First-principles data

In experiments on unstrained CSi (phase not stated), the electron mass is 0.6 m_e. We ran DFT-r2SCAN on 21R-CSi ((0001) plane strained biaxially by +1.6%) and found that its electron band mass is 0.43 m_0.
When Ag2CuSn (Pmn21, orthorhombic) ((100) plane strained biaxially by -1.6%) is calculated with DFT-PBEsol, the largest Cu–ligand distance in the first coordination shell is 2.897 Å and the perpendicular strain ε_⊥ along the (100) normal is 1.816 %.
We ran MACE-MPA-0 (machine-learned potential) on Co4Ge3In (R3, rhombohedral) and found that its lowest optical-branch frequency at the BZ center (negative for an imaginary mode) is 105.8 cm^-1.
When Hf2KLaO6 (Amm2, orthorhombic) (constrained to the KLaTi2O6 lattice) is calculated with DFT-PBE, the average nearest-neighbor distance is 2.107 Å and the average distance from the Hf site to its 6 nearest neighbors is 1.988 Å.
We ran PET-MAD-S 1.6 (machine-learned potential) on PdPtSi (F-43m, cubic) and found that its mean atomic volume is 15.3 A^3/atom.
We ran GFN1-xTB (tight binding) on alpha-Si3N4 (P31c) (+0.75% biaxial strain in the (0001) plane) (remark: doubtful) and found that its hole eff. mass (directional harmonic avg.) is 2.509 m_0.
When CoFe2Pd5 (P4/mmm, tetragonal) is calculated with DFT-PBEsol, the mean atomic volume is 13.5 A^3/atom.
When NbO6Zr2 (P-3m1, trigonal) is calculated with DFT-PBEsol, the mean atomic volume is 10.6 A^3/atom.
When C2NbTa (P3m1, trigonal) (constrained to the TaNbN2 lattice) is calculated with DFT-PBE, the electronic DOS in a window of about ±0.4 eV centered on the Fermi energy is 0.661 states/eV per atom.
When BGaN2 (Pmm2, orthorhombic) (1.5 GPa) is calculated with GW (G0W0 from PBE), the calculated E_gap is 3.69 eV.
When BaO6SrTiZr (Pmmm, orthorhombic) (-1.6% [010] uniaxial strain) is calculated with rigid-ion Morse (force field), the strain-induced change in total energy is 2.843 meV/atom and the uniaxial tensile stress (negative in compression) is -4.253 GPa.
We ran MACE-MPA-0+D3(BJ) (machine-learned potential) on AgCl2Cu (P3m1, trigonal) ((0001) plane strained biaxially by +1.2%) (remark: without LO-TO splitting) and found that its highest Γ-point phonon frequency is 253 cm^-1.